Computed values

According to DFT (PBE), the (100) surface of RuGeS [Pmn21] (5.9 Å film) has an E_surf of 1.27 J m-2.
At the DFT (PBEsol) level, the indium antimonide-I (110) surface (thickness t = 6.9 Å) shows an E_surf of 0.47 J m-2.
At the DFT (PBEsol) level, the ordered W₀.₆Mo₀.₄ (010) surface [Fmmm] (thickness t = 4.5 Å) (remark: doubtful: it includes the strain energy of another functional's geometry) shows an E_surf of 3.42 J m-2.
At the Stillinger-Weber (force field) level, the ordered CdS₀.₆Se₀.₄ (112̄0) surface [R3m] (thickness t = 8.5 Å) shows an E_surf of 0.85 J m-2.
According to PET-MAD-S 1.6 (machine-learned potential), the hexagonal cesium cadmium bromide (101̄0) surface (thickness t = 13.2 Å) has an E_surf of 0.11 J m-2.
At the EAM (force field) level, the B2 W₀.₅Mo₀.₅ (110) surface [Pm3̄m] (thickness t = 4.5 Å) shows an E_surf of 2.37 J m-2.
According to DFT-LDA, a (010)-oriented surface of nickel diantimonide (NiSb₂) [Pnnm] (thickness t = 12.7 Å) has an E_surf of 1.06 J m-2.
At the DFT-LDA level, the Y₂Sc₃N₅ (100) surface [C2/m] (thickness t = 19.1 Å) (remark: doubtful: it includes the strain energy of another functional's geometry) shows an E_surf of 3.24 J m-2.
According to DFT (PBE), the MoCrSiGe (001) surface [P2₁] (thickness t = 9.7 Å) has an E_surf of 2.22 J m-2.
At the DFT (PBE) level, the corundum-type gallium oxide (101̄1) surface (thickness t = 8.4 Å) shows an E_surf of 1.15 J m-2.
At the DFT (PBE) level, the hcp ruthenium (101̄0) surface (thickness t = 7.1 Å) shows an E_surf of 2.93 J m-2.
According to DFT (PBEsol), the (100) surface of Ga3As2Sb [Imm2] (8.2 Å film) has an E_surf of 0.61 J m-2.
According to PBEsol+D3, the NaLiAl₂Se₄ (100) surface [C222₁] (thickness t = 9.1 Å) (remark: doubtful: it includes the strain energy of another functional's geometry) has an E_surf of 1.13 J m-2.
According to DFT (PBE), the (10-10) surface of Zr2AlN [P63/mmc] (5.6 Å film) has an E_surf of 1.93 J m-2.
At the MACE-MPA-0 (machine-learned potential) level, the orthorhombic sodium tantalate (001) surface [Pnma] (thickness t = 5.5 Å) shows an E_surf of 0.83 J m-2.
At the Vashishta (force field) level, the α-quartz silica (0001) surface (thickness t = 5.5 Å) shows an E_surf of 0.36 J m-2. In the lab, SiO2 (quartz, P3121) shows a mean surface energy of 0.78 J/m² (powder).
According to MACE-MPA-0 (machine-learned potential), the (111) surface of L12 AlFe3 [Pm-3m] (6.2 Å film) has an E_surf of 1.95 J m-2.
At the DFT (PBEsol) level, the vacancy-ordered double perovskite Rb₂WCl₆ (111) surface (thickness t = 11.4 Å) shows an E_surf of 0.08 J m-2.
At the r2SCAN meta-GGA level, the baddeleyite-type hafnium oxide (001) surface (thickness t = 7.8 Å) (remark: doubtful: it includes the strain energy of another functional's geometry) shows an E_surf of 1.65 J m-2.
According to DFT (PBE), the ScVNO (112̄0) surface [R3m] (thickness t = 6.0 Å) (remark: doubtful: it includes the strain energy of another functional's geometry) has an E_surf of 2.13 J m-2.
According to DFT (PBE), the AuCu3-type LaTl₃ (111) surface (thickness t = 11.1 Å) (remark: doubtful: it includes the strain energy of another functional's geometry) has an E_surf of 0.54 J m-2.
At the revPBE level, the (100) surface of La2Sb [I4/mmm] (4.7 Å film) (remark: doubtful: it includes the strain energy of another functional's geometry) shows an E_surf of 0.81 J m-2.
At the RPBE level, the Cu₃In₂AlO₆ (100) surface [C2/m] (thickness t = 10.1 Å) (remark: doubtful: it includes the strain energy of another functional's geometry) shows an E_surf of 1.03 J m-2.
According to bond-order (force field), the zinc-blende cadmium selenide (110) surface (thickness t = 13.2 Å) has an E_surf of 0.75 J m-2.